Simulation summary

| Crystal | Case | Theory | Remark | Result |
|---|---|---|---|---|
| β-Si3N4(0001) slab terminated by 6.0 NH2 and 6.0 NH per square nanometer of surface | surface N atom (bonded to 2 H and Si, and to N of the adsorbate; level with the adsorbate-free surface's top heavy atom) beside intact adsorbed NH, adsorbed at an areal density of 0.67/nm² | HSE06 ΔSCF on r²SCAN+rVV10 geometries | its lab check passed, but had no case like this; at best metastable, as a reacted form is lower | N 1s binding energy (referenced to the vacuum level of the adsorbate-free surface, calibrated to one measured line) 405.27 eV; N 1s binding energy shift relative to the substrate peak 4.84 eV |
| (101) surface of α-cristobalite SiO2 with a single-silanol density of 4.9 nm⁻² | N atom (in C7H20HfN3; bonded to 2 C and Hf; one of 2 alike) of the adsorbed product of the step O-Hf(NEtMe)3* + MeNH2 → O-Hf(NHMe)(NEtMe)2* + HNEtMe (earlier: Hf(NEtMe)4 binds at O-H and loses NEtMe as HNEtMe), adsorbed at an areal density of 0.61/nm² | HSE06 ΔSCF on r²SCAN+rVV10 geometries | its lab check passed, but had no case like this; the product may have lower forms | N 1s binding energy (referenced to the vacuum level of the adsorbate-free surface, calibrated to one measured line) 402.84 eV |
| Si(100)-(2×1), with one NH2 and one H on each dimer, and every NH2 on the same side of the row | surface N atom (bonded to 2 H and Si, and to Hf of the adsorbate; level with the adsorbate-free surface's top heavy atom; one of 2 alike) beside intact adsorbed HfCl4, coverage 0.85 per nm² | PBEsol ΔSCF on r²SCAN+rVV10 geometries | its lab check passed, but had no case like this | N 1s binding energy (referenced to the vacuum level of the adsorbate-free surface, calibrated to one measured line) 403.03 eV |
| bare MgO(100) | N atom (bonded to 2 C and Si, and to Mg of the surface) of intact adsorbed SiMe3(NMe2), coverage 0.71 per nm² | r²SCAN ΔSCF on r²SCAN+rVV10 geometries | its lab check passed, but had no case like this | N 1s binding energy (referenced to the vacuum level of the adsorbate-free surface, calibrated to one measured line) 403.74 eV |
| Ru(0001)-(1×1)-H with H in all fcc hollows | N atom (in C6H19N2Si, which has no bond to the surface; bonded to 2 C and Si) of reacted SiMe2(NMe2)2 (turned into C6H19N2Si (with H from the slab, with no bond to the surface)), adsorbed at an areal density of 0.99/nm² | RPBE ΔSCF on r²SCAN+rVV10 geometries | its lab check passed, but had no case like this; other products may be lower; the hole is probably overscreened in this small cell; a charge-transfer final state, so the main line may lie higher | E_B(N 1s) (E_F = 0, calibrated to one experimental line) 400.30 eV |
| uncovered (110) face of molybdenum | N atom (in C6H6N; bonded to H and C, and to 2 Mo of the surface) of the adsorbed product of the step aniline → NHPh* + H* (aniline dissociates at a bond to H), adsorbed at an areal density of 0.89/nm² | r²SCAN ΔSCF on r²SCAN+rVV10 geometries | its lab check passed, but had no case like this; the product may have lower forms | E_B(N 1s) (E_F = 0, calibrated to one experimental line) 398.49 eV |
| amorphous HfO2 between TiN(111) electrodes with 5.2 more O per nm² | mean line of the regular N atoms inside the electrode in a stack | LAK ΔSCF on r²SCAN geometries | one small model of the interface; the stack has a lower, rebuilt form | E_B(N 1s) relative to E_F, calibrated to one measured peak 396.99 eV |
| NH2/H-terminated AlN(10-10) (one NH2 on each top-layer Al, one H on each top-layer N) | surface N atom (bonded to 2 H and Al, and to Hf of the adsorbate; donating an H bond to N; 0.1 Å above the adsorbate-free surface's top heavy atom) beside the adsorbed product of the step N-H* + Hf(NEtMe)4 → N-Hf(NEtMe)3* + HNEtMe, adsorbed at an areal density of 1.08/nm² | r²SCAN ΔSCF on r²SCAN+rVV10 geometries | its lab check passed, but had no case like this; the product may have lower forms | N 1s binding energy (referenced to the vacuum level of the adsorbate-free surface, calibrated to one measured line) 402.25 eV; N 1s binding energy shift relative to the substrate peak 1.38 eV; N 1s CLS in the initial-state approximation, relative to the substrate peak 0.54 eV; final-state relaxation term in BE(N 1s) − BE(substrate N 1s) 0.84 eV |
| gaseous 1,2,4-triazole | N atom (bonded to 2 C), molecule in isolation | HSE06 ΔSCF on r²SCAN+rVV10 geometries | - | nitrogen 1s ionisation energy referred to the vacuum level and calibrated against one measured line 405.05 eV; nitrogen 1s core-electron binding energy shift (ΔCEBE) from N bonded to 3 H in gaseous NH3 -0.47 eV |
| bare, unpassivated amorphous InGaZnO4 | N atom (bonded to 2 C and Zr, and to Ga of the surface) of intact adsorbed ZrCp(NMe2)3, adsorbed at an areal density of 0.86/nm² | PBEsol ΔSCF on r²SCAN+rVV10 geometries | its lab check passed, but had no case like this; one small patch, and a learned potential made the glass; at best metastable, as a reacted form is lower | N 1s binding energy (referenced to the vacuum level of the adsorbate-free surface, calibrated to one measured line) 404.14 eV |
| clean (100)-oriented TiN surface | surface N atom (bonded to 5 Ti, and to Hf of the adsorbate; level with the adsorbate-free surface's top heavy atom) beside intact adsorbed HfF4, adsorbed at an areal density of 0.86/nm² | r²SCAN ΔSCF on r²SCAN+rVV10 geometries | its lab check passed, but had no case like this | E_B(N 1s) (E_F = 0, calibrated to one experimental line) 397.71 eV; N 1s binding energy shift relative to the substrate peak 0.49 eV; N 1s CLS in the initial-state approximation, relative to the substrate peak 0.28 eV; final-state relaxation term in BE(N 1s) − BE(substrate N 1s) 0.21 eV |
| hydroxyl-covered monoclinic HfO2(-111) with OH densities of 2.3 nm⁻² (terminal) and 2.3 nm⁻² (bridging) | N atom (in C6H16HfN2; bonded to 2 C and Hf, and to Hf of the surface) of the adsorbed product of the step O-H* + O-Hf(NEtMe)3* → (O)2Hf(NEtMe)2* + HNEtMe (earlier: Hf(NEtMe)4 binds at O-H and loses NEtMe as HNEtMe), adsorbed at an areal density of 0.76/nm² | HSE06 ΔSCF on r²SCAN+rVV10 geometries | its lab check passed, but had no case like this; the product may have lower forms | N 1s binding energy (referenced to the vacuum level of the adsorbate-free surface, calibrated to one measured line) 402.63 eV |
| clean (110)-oriented NiAl surface | N atom (bonded to 2 C and Si) of intact adsorbed SiH3(NiPr2), adsorbed at an areal density of 1.08/nm² | RPBE ΔSCF on r²SCAN+rVV10 geometries | its lab check passed, but had no case like this; partly dissociated, with a bond stretched by over 18% | E_B(N 1s) (E_F = 0, calibrated to one experimental line) 398.08 eV |
| bare RuAl(110) | N atom (bonded to H and 2 Si) of intact adsorbed SiMe3(NHSiMe3), coverage 1.00 per nm² | PBEsol ΔSCF on r²SCAN+rVV10 geometries | its lab check passed, but had no case like this; at best metastable, as a reacted form is lower | E_B(N 1s) (E_F = 0, calibrated to one experimental line) 397.80 eV |
| TiN(001)–amorphous Al2O3–TiN(001) junction with O added at an areal density of 5.2 nm⁻² | N atom (bonded to 6 Ti at 1.97 to 2.55 Å; 2.2 Å from the defect's centre; 1.9 Å into the electrode from the electrode's outer plane) at interstitial O (3.2 Å into the electrode from the electrode's outer plane) in a stack | r²SCAN ΔSCF | atoms' shifts narrowly missed their lab check; one small model of the interface; the stack has a lower, rebuilt form | E_B(N 1s) relative to E_F, calibrated to one measured peak 396.37 eV; E_B(N 1s) − mean E_B(N 1s, defect-free electrode interior) -0.92 eV |
| a-Al2O3 functionalized with OH at 7.2 groups/nm² | N atom (bonded to 2 C and Mo) of intact adsorbed Mo(NMe2)4, adsorbed at an areal density of 0.90/nm² | HSE06 ΔSCF on r²SCAN+rVV10 geometries | its lab check passed, but had no case like this; one small patch, and a learned potential made the glass; the surface is metastable, as it has a lower form; at best metastable, as a reacted form is lower | N 1s binding energy (referenced to the vacuum level of the adsorbate-free surface, calibrated to one measured line) 404.02 eV |